Computed values

We ran r²SCAN+rVV10 on C8H16CuF6N4O4V [P2/c] and found that its computed minimum direct band gap is 0.94 eV.
We ran HSE on LaMn4Am3O12 [Pm] and found that its computed minimum direct band gap is 1.58 eV.
When CsPuMo2O8 [P-3m1] is calculated with HSE, the computed minimum direct band gap is 2.55 eV.
When SnGeO3 [R-3] is calculated with GW (G₀W₀@r²SCAN), the computed minimum direct band gap is 4.68 eV, the QP weight at the VBM is 0.80, the renormalisation factor Z at the conduction-band minimum is 0.82, the computed fundamental gap including spin–orbit effects is 3.62 eV and the computed smallest same-k valence-to-conduction gap with SOC is 4.67 eV.
We ran HSE on Cu2HgSnSeS3 [Cm] and found that its computed minimum direct band gap is 0.62 eV, its computed fundamental gap including spin–orbit effects is 0.61 eV and its computed smallest same-k valence-to-conduction gap with SOC is 0.61 eV.
We ran r²SCAN on AgIn2SbO6 [R3] and found that its computed minimum direct band gap is 0.55 eV and its computed fundamental gap including spin–orbit effects is 0.36 eV.
We ran HSE on H-LiTa3O8 [Pmma] and found that its computed minimum direct band gap is 4.46 eV, its computed fundamental gap including spin–orbit effects is 3.86 eV and its computed smallest same-k valence-to-conduction gap with SOC is 4.42 eV.
In experiments on AgSbSe2 (Fm-3m), the band gap is 0.58 eV (298 K). We ran HSE on AgSbSe2 [C2/c] and found that its computed minimum direct band gap is 1.47 eV, its computed fundamental gap including spin–orbit effects is 1.04 eV and its computed smallest same-k valence-to-conduction gap with SOC is 1.43 eV.
When MgTi3Se6 [P2_1/m] is calculated with HSE, the computed minimum direct band gap is 0.48 eV.
We ran HSE on Li2PuF6 [P-31m] and found that its computed minimum direct band gap is 3.88 eV.
When HgRuBr6 [C2/m] is calculated with HSE, the computed minimum direct band gap is 1.57 eV.
When SrYAgSe2S [Cmcm] is calculated with HSE, the computed minimum direct band gap is 2.65 eV and the computed fundamental gap including spin–orbit effects is 2.26 eV.
When KMoSbO5 [P21/c] is calculated with r²SCAN, the computed minimum direct band gap is 3.70 eV and the computed fundamental gap including spin–orbit effects is 3.67 eV.
We ran r²SCAN+rVV10 on C15H16ClNO2S [P-1] and found that its computed minimum direct band gap is 3.66 eV.
We ran HSE on Cd4SeS3 [R3m] and found that its computed minimum direct band gap is 1.71 eV and its computed fundamental gap including spin–orbit effects is 1.61 eV.
When Tl3ErTm2Te6 [C2/m] is calculated with HSE (remark: 4f levels left out), the computed minimum direct band gap is 1.49 eV, the computed fundamental gap including spin–orbit effects is 0.83 eV and the computed smallest same-k valence-to-conduction gap with SOC is 1.23 eV.